{"compound": "RhSrF6", "space_group": "R-3m, no. 166", "method": "DFT (r2SCAN)", "total magnetic moment per atom [Bohr magnetons per atom]": 0.12}
{"compound": "LiI (lithium iodide)", "space_group": "P6_3mc, no. 186", "method": "DFT-PBEsol", "maximum zone-centre phonon frequency ω_max of the modelled cell [cm-1]": 312.0}
{"compound": "In2Ni4LaCa", "space_group": "Pmm2, no. 25", "system": "neutral lanthanum antisite on the indium site (La_In) (site 1 of 2), 32-atom cell", "method": "DFT (r2SCAN)", "electronic DOS in a window of about ±0.4 eV centered on the Fermi energy [states/eV per atom]": 0.703}
{"compound": "Sr2Ni3", "space_group": "P-3m1", "method": "MACE-MPA-0 (machine-learned potential)", "minimum optical phonon frequency ω_min at the Γ point (imaginary modes negative) [cm-1]": 50.10}
{"compound": "HgMgO2(001) slab", "space_group": "C2/c, no. 15", "system": "8.0 Å film", "method": "DFT (r2SCAN)", "specific surface energy [J/m2]": 0.42}
{"compound": "AlPd2Y2(100) slab", "space_group": "P4/mbm, no. 127", "system": "11.1 Å film", "method": "hybrid DFT (HSE06)", "remark": "doubtful: it includes the strain energy of another functional's geometry", "specific surface energy [J/m2]": 1.36}
{"compound": "Cd2SeTe", "space_group": "Pmm2, no. 25", "system": "neutral cadmium vacancy (V_Cd) (site 5 of 6), 24-atom cell", "method": "DFT-PBEsol", "remark": "doubtful", "theoretical largest energy gap near the Fermi level [eV]": 0.442}
{"compound": "beta-distrontium silicate", "space_group": "P2_1/c, no. 14", "system": "silver on the strontium site (Ag_Sr) (8-fold site), 1 in 8", "method": "DFT (r2SCAN)", "energy of substitution [eV]": 7.75}
{"compound": "Al2InNAs2", "system": "film, in (11-20) orientation,, about 8 Å thick (on the ordered crystal's own axes), with Sb for the outermost As", "method": "TASK", "electron affinity χ [eV]": 3.52}
{"compound": "In5NP4", "space_group": "Cm", "system": "neutral In vacancy (site 2 of 5), 30-atom cell", "method": "hybrid DFT (HSE06)", "theoretical occupied-unoccupied gap [eV]": 0.000}
{"compound": "AlPd3Sc2(10-10) slab", "space_group": "P-3m1, no. 164", "system": "7.8 Å film", "method": "hybrid DFT (HSE06)", "remark": "doubtful: it includes the strain energy of another functional's geometry", "specific surface energy [J/m2]": 1.48}
{"compound": "BiAg2SrF8", "space_group": "P-1, no. 2", "method": "hybrid DFT (HSE06)", "remark": "doubtful: the average over energy may be far from the value at the Fermi level itself, and can even change the other way", "electronic DOS in a window of about ±0.4 eV centered on the Fermi energy [states/eV per atom]": 0.386}